First-principles data

TaN (space group P-62m), dissolved Au, rich limits set by the pure elements or spontaneous vacancies, ignoring other compounds by RPBE on r2SCAN geometries (remark: the same calculation in r2SCAN missed its lab check; may not be converged with the cell's size; this route is in doubt) → Ta-rich equilibrium activation enthalpy of diffusion via V_Ta, with its most stable site as the zero of energy 5.82 eV, equilibrium activation energy Q for diffusion via Ta vacancies in the N-rich limit, measured from its lowest-energy site 3.85 eV
tantalum(IV) carbide (TaC) (space group No. 225), Cd in solid solution, rich limits set by the pure elements or spontaneous vacancies, ignoring other compounds by r2SCAN (remark: this method missed its lab check; this route is in doubt) → Ta-rich equilibrium activation enthalpy of diffusion via V_Ta, with its most stable site as the zero of energy 7.83 eV, equilibrium activation energy Q for diffusion via Ta vacancies in the C-rich limit, measured from its lowest-energy site 7.20 eV
ditantalum carbide (Ta2C) (space group No. 164), Os in solid solution, rich limits set by the pure elements or spontaneous vacancies, ignoring other compounds by PBEsol on r2SCAN geometries (remark: the same calculation in r2SCAN missed its lab check) → Ta-rich equilibrium activation enthalpy of diffusion via V_Ta, with its most stable site as the zero of energy 8.56 eV, equilibrium activation energy Q for diffusion via Ta vacancies in the C-rich limit, measured from its lowest-energy site 7.56 eV